DFT results

With r²SCAN on HSE06 geometries, we obtain for Nb on Hf's site next to Si on Hf's site in monoclinic HfO2 (P21/c) (charge -1, spin 1, about C1 symmetry, nucleus: O with 1 Si at 1.86 Å, 2 Hf at 2.23 to 2.36 Å and 1 Nb at 2.24 Å, 2.24 Å from the atom with the most spin) (remark: in a test radical the isotropic part was over 25% off the all-electron value) an isotropic hyperfine interaction with the oxygen-17 nucleus of -3.91 MHz and a ¹⁷O anisotropic hfi parameter (A∥ − a)/2 of 1.18 MHz.
Calculations on a Tc substitutional on Zr in monoclinic ZrO2 (P21/c) (charge +2, spin 1/2, about C1 symmetry, nucleus: O with 1 Tc at 1.86 Å and 2 Zr at 2.26 to 2.29 Å, 1.86 Å from the atom with the most spin) with DFT-HSE06 yield an isotropic hyperfine interaction with the oxygen-17 nucleus of -3.71 MHz, a ¹⁷O anisotropic hfi parameter (A∥ − a)/2 of -13.5 MHz, a CQ(¹⁷O) of -5.18 MHz, an asymmetry parameter η of 0.37, a Voronoi spin population of the atom of 0.059 electrons and a spin-up minus spin-down s occupation in the atom's PAW sphere of 0.001 electrons.
With DFT-HSE06, we obtain for Ga on Al's site next to Si on Al's site in theta-Al2O3 (C2/m) (charge 0, spin 1/2, on the Al site with 4 O at a mean 1.77 Å and the Al site with 4 O at a mean 1.77 Å, about C1 symmetry, nucleus: O with 1 Si at 1.68 Å and 2 Al at 1.90 to 1.95 Å, 1.68 Å from the atom with the most spin) (remark: this charge is never the stable one) an isotropic hyperfine interaction with the oxygen-17 nucleus of -88.9 MHz, a ¹⁷O anisotropic hfi parameter (A∥ − a)/2 of -7.10 MHz, a Voronoi spin population of the atom of 0.061 electrons, a spin-up minus spin-down s occupation in the atom's PAW sphere of 0.009 electrons and an integrated p spin density inside the atomic PAW sphere of 0.030 electrons.
With PBEsol on HSE06 geometries, we obtain for Ir in an interstitial position in α-quartz SiO2 (P3221) (charge 0, spin 1/2, about C1 symmetry, nucleus: O with 2 Si at 1.61 to 1.62 Å, 3.37 Å from the atom with the most spin) an isotropic hyperfine interaction with the oxygen-17 nucleus of -2.48 MHz, a ¹⁷O anisotropic hfi parameter (A∥ − a)/2 of -1.32 MHz, a CQ(¹⁷O) of -5.21 MHz and a Voronoi spin population of the atom of 0.011 electrons.